{"formula": "anatase-type TiO₂–SnO₂ superlattice with (001) stacking", "case": "alternating 2 and 1 cation planes, zero stress", "xc": "DFT (PBEsol)", "remark": "not checked against measurements", "energy relative to 0.667 anatase TiO2 + 0.333 rutile SnO2 [meV per formula unit]": 152.7}